Simulation summary

- rhombohedral Ta4PbCd3O14 in #166: DFT-PBEsol E_f -2.3 eV/atom
- hexagonal InAgY in #189: DFT-PBEsol E_f -0.5 eV/atom
- rhombohedral Y3LaBa3O9 in #146: mBEEF (remark: doubtful: it includes the strain energy of another functional's geometry) E_f -3.5 eV/atom
- monoclinic InTl5Au6Ba2 in #6: TM (remark: doubtful: it includes the strain energy of another functional's geometry) E_f -0.3 eV/atom
- tetragonal ordered SrMg0.5Zn0.5 in #123: DFT-PBEsol E_f -0.1 eV/atom
- orthorhombic Zr3HfSiC2 in #63: DFT-PBEsol E_f -0.9 eV/atom
- monoclinic V2W2S5Te3 in #6: DFT-r2SCAN (remark: doubtful: it includes the strain energy of another functional's geometry) E_f -0.7 eV/atom
- tetragonal InAgY4 in #123: DFT-r2SCAN E_f -0.3 eV/atom
- orthorhombic IrLaGe2 in #63: GAM (remark: doubtful: it includes the strain energy of another functional's geometry) E_f -0.5 eV/atom
- orthorhombic Sn4RhLa2 in #38: SevenNet-0 (machine-learned potential) E_f -0.8 eV/atom
- orthorhombic Al2GeO5 in #63: DFT-HSE06 E_f -2.6 eV/atom
- Hf2TeS3Cl4 in Cm: DFT (LDA) (remark: doubtful: it includes the strain energy of another functional's geometry) E_f -1.5 eV/atom
- tetragonal ZnAg2SiO4 in #82: DFT (LDA) (remark: doubtful: it includes the strain energy of another functional's geometry) E_f -1.6 eV/atom
- Hf3Ta4TiSi4 in Amm2: DFT-r2SCAN E_f -0.7 eV/atom
- PdAgZnIn in F-43m: PET-OMat-S (machine-learned potential) E_f -0.3 eV/atom
- monoclinic Zn2Ca3As4 in #12: DFT-r2SCAN E_f -1.0 eV/atom
- V4CrIr5 in P4/mmm: DFT-PBEsol E_f -0.4 eV/atom
- monoclinic Al2GaB2P2N3 in #8: DFT-r2SCAN E_f -0.5 eV/atom
- monoclinic TiHf3S2Se6 in #12, nanosheet, 1-layer: optPBE-vdW (remark: doubtful: it includes the strain energy of another functional's geometry) E_f -1.3 eV/atom
- monoclinic GaNi4Y4 in #12: optB88-vdW (remark: doubtful: it includes the strain energy of another functional's geometry) E_f -0.6 eV/atom
- tetragonal In3Ru in #136: vdW-DF2 (remark: doubtful: it includes the strain energy of another functional's geometry) E_f 0.1 eV/atom
- monoclinic ReW3Se7Te in #6: DFT (LDA) (remark: doubtful: it includes the strain energy of another functional's geometry) E_f -0.4 eV/atom
- monoclinic WTa2S5Se in #8: r²SCAN-L (remark: doubtful: it includes the strain energy of another functional's geometry) E_f -1.0 eV/atom
- trigonal Cu2Ag7 in #164: DFT-HSE06 (remark: doubtful: it includes the strain energy of another functional's geometry) E_f 0.0 eV/atom
- tetragonal Rh5NbMg4 in #123: r²SCAN+D3(BJ) E_f -0.5 eV/atom
- monoclinic Ta2PdS4TeSe in #8: MS1 (remark: doubtful: it includes the strain energy of another functional's geometry) E_f -0.7 eV/atom
- tetragonal CdTlF2Cl in #99: rSCAN (remark: doubtful: it includes the strain energy of another functional's geometry) E_f -1.9 eV/atom
- InAl2P2Sb in P3m1: DFT-PBEsol E_f -0.2 eV/atom
- orthorhombic Ir5TaHf2 in #55: DFT-r2SCAN E_f -0.9 eV/atom
- orthorhombic SnCuScS3 in #36: MACE-MPA-0 (machine-learned potential) E_f -1.0 eV/atom
- hexagonal dinickel silicide (Ni2Si) in #189: DFT-PBEsol E_f -0.6 eV/atom; vs measured: Ni2Si (Pnma): formation enthalpy -33.6 kcal/mol (298 K)
- tetragonal CuAsO4 in #109: DFT-PBEsol E_f -0.9 eV/atom